Calculated properties

Crystal	Case	Theory	Remark	Result
non-crystalline In–Ga–Zn oxide with [In]:[Ga]:[Zn] = 3:2:1	O atom (bonded to 1 In and 1 Ga; to 1 In and 2 Ga without the defect; 1.40 Å from the defect) at an O vacancy with two H 2.1 and 4.1 Å away (charge +2; as one H on metal and a hydroxyl; the missing O was bonded to 1 In and 2 Ga; the metals nearest to the vacant site are Ga at 2.4 Å, In at 2.5 Å, Ga at 2.6 Å, In at 3.2 Å and In at 3.3 Å)	DFT-r2SCAN	such values missed their lab check; a learned potential made the glass	¹⁷O C_Q -4.99 MHz; EFG tensor asymmetry 0.63
indium zinc oxide (amorphous, 1 In per 2 Zn)	O atom (bonded to 4 Zn; 3.10 Å from the defect) at interstitial H (charge -1; as H on metal; nearest metals Zn at 1.7 Å, In at 2.0 Å, Zn at 2.7 Å, In at 2.8 Å and Zn at 2.9 Å)	LAK on r2SCAN geometries	such values missed their lab check; a learned potential made the glass; usually not the lowest form at this charge; includes a lasting rearrangement of the glass	¹⁷O C_Q -1.28 MHz
indium zinc oxide (amorphous, 1 In per 1 Zn)	O atom (bonded to 4 In; 2.61 Å from the defect) at interstitial H (charge +1; as a hydroxyl; nearest metals Zn at 2.5 Å, Zn at 2.6 Å, Zn at 2.6 Å, In at 2.6 Å and In at 2.8 Å)	HSE06 on r2SCAN geometries	such values missed their lab check; a learned potential made the glass	¹⁷O C_Q 2.60 MHz
non-crystalline In–Ga–Zn oxide with [In]:[Ga]:[Zn] = 3:1:1	O atom (bonded to 4 In; 3.58 Å from the defect) at interstitial H (charge -1; as H on metal; nearest metals In at 1.8 Å, In at 2.0 Å, Ga at 3.2 Å, Zn at 3.3 Å and Ga at 3.5 Å)	HSE06 on r2SCAN geometries	such values missed their lab check; a learned potential made the glass; usually not the lowest form at this charge	¹⁷O C_Q 2.51 MHz